Calculated properties

When one impact of a neutral 25 eV H atom on F-passivated 2×1 Si(100) surface with each dimer atom capped by a single F (incident along the normal, on a line that passes 1.31 Å from Si 2.5 Å below the top and 0.63 Å from Si 3.9 Å below the top, slab at 0 K, at the moment of the greatest force on the projectile) is calculated with RPBE on r2SCAN geometries (remark: not checked against measurements; one trajectory, not a mean), the potential energy (relative to the slab at rest and the projectile far away) is 18.64 eV.

When the reaction CoH(CO)(g) → CoH(g) + CO(g) is calculated with B2GP-PLYP-D3(BJ)//ωB97X-D3(BJ) (remark: not checked against measurements; spin-contaminated; an electronic state is unsure), the bond dissociation energy at 0 K is 2.35 eV.

We ran r²SCAN on an In atom (bonded to 5 O; 3.84 Å from the defect) at interstitial H (charge -1; as H on metal; nearest metals Zn at 1.7 Å, In at 1.8 Å, In at 2.8 Å, Ga at 3.3 Å and Zn at 3.5 Å) in amorphous phase of InGaZnO4 (3 K/ps quench) (remark: not checked against measurements; a learned potential made the glass; usually not the lowest form at this charge; without the cell's charged background, about 0.2 eV higher per unit of positive charge; with the core hole its sign may differ) and found that its initial-state In 1s binding-energy shift (relative to its element's mean in the defect-free film) is 0.35 eV and its initial-state In 1s binding-energy shift (relative to the same atom without the defect) is -0.20 eV.

We ran GGA-PBEsol on Zn-Si co-doped wurtzite AlN with 16.7% Zn and 16.7% Si on the cation sites ((0001)-oriented film at -2% biaxial strain, single Al32Zn8Si8N48 special quasirandom structure) (remark: the same calculation in r2SCAN+rVV10 missed its lab check) and found that its electromechanical coupling kt² is 2.4 %.

We ran rev-vdW-DF2 on SiBr3I on the Mo/Si-terminated (110) surface of tetragonal MoSi2 (remark: this method missed its lab check) and found that its adsorption energy (negative if bound) is -2.76 eV and its formation energy (against HBr(g), SiH4(g), HI(g) and H2(g)) is -5.66 eV.

We ran rev-vdW-DF2 with spin-orbit coupling on an AbbA BccB-stacked parallel InSe bilayer (+1% equibiaxial strain, bottom-up stacking notation, uppercase anions) (remark: not checked against measurements) and found that its theoretical band gap is 0.78 eV.

We ran HSE06 ΔSCF on r2SCAN+rVV10 geometries on an N atom (in C7H12NOZr; bonded to 2 C and Zr, and to Zr of the surface) of the adsorbed product of the step O-Zr(C5H5)(NMe2)2* + H2O → O-Zr(C5H5)(NMe2)(OH)* + HNMe2 (earlier: ZrCp(NMe2)3 binds at O-H and loses NMe2 as HNMe2) on hydroxylated m-ZrO2(-111) slab with 4.5 bridge-bonded OH per nm² of surface (adsorbate coverage of 0.75 per nm²) (remark: not checked against measurements; the product may have lower forms) and found that its core-level N 1s binding-energy shift (relative to N bonded to 2 C and Zr in gaseous ZrCp(NMe2)3) is -0.20 eV.

We ran rev-vdW-DF2 on r2SCAN+rVV10 geometries on the reaction C=C + HF → C(F)-CH of one molecule with one C=C bond in a-C:H with 36 at.% H (modeled as C96H54) (at one 1.34 Å bond picked as typical, with the attacked C bonded to 3 C, and the double bond's other C to 1 H and 2 C at angles of 118° and 118° to the bond) (remark: barely checked against measurements; the glass is a bond-switching model; probably about 0.2 eV too low, to judge by coupled cluster on molecules) and found that its transition-state energy (relative to the free gas and the empty glass) is 1.85 eV and its activation barrier (from the molecule's lowest state beside the bond) is 0.74 eV.

When the band of the O-H stretch of OH bonded to two Al (one mode per cell) at the reacting site before the step O-H* + O-MoF5* → (O)2MoF4* + HF (earlier: MoF6 binds at O-H and loses F as HF) on hydroxylated α-Al2O3(0001) surface with 15.3 bridging OH groups per nm² (A_cell = 1.4 nm²) is calculated with GGA-PBEsol (remark: not checked against measurements; rough, from few k-points), the infrared intensity (per cell, summed over both in-plane directions) is 2.5 km/mol.

We ran optB88-vdW//r2SCAN+rVV10 on butylphosphonic acid adsorbed on bare ruthenium(0001) (slab cell with a surface area of 1.01 nm²) (remark: not checked against measurements) and found that its molecular adsorption energy (negative if bound) is -1.57 eV.

When a free-standing 0.62 nm thick (111) film of Cu (Fm-3m) (3 atomic layers, with 9 H atoms/nm² adsorbed in an ordered layer on the top face, 300 K, current along [1-21]) is calculated with r²SCAN (remark: not checked against measurements), the ballistic conductance per width (Fermi level shifted by -0.2 eV) is 7.70 G₀/nm, the ballistic conductance per width (Fermi level shifted by -0.1 eV) is 6.94 G₀/nm, the ballistic conductance per width (Fermi level shifted by +0.1 eV) is 6.08 G₀/nm and the ballistic conductance per width (Fermi level shifted by +0.2 eV) is 6.58 G₀/nm.

We ran PBEsol ΔSCF on r2SCAN+rVV10 geometries on a surface Hf atom (bonded to 6 O, and to O of the adsorbate; 1.5 Å below the adsorbate-free surface's top heavy atom) beside intact adsorbed AlMe2(OiPr) on hydroxylated (-111) face of monoclinic-phase HfO2 bearing 2.3 terminal and 2.3 bridging OH groups per square nanometer (adsorbate coverage of 0.76 per nm²) (remark: its lab check passed, but had no case like this; its calibration, in a metal, may not carry over; less sure for a transition metal in a compound) and found that its core-level Hf 4f7/2 binding energy (from the vacuum level of the adsorbate-free surface, calibrated to one measured line) is 21.10 eV.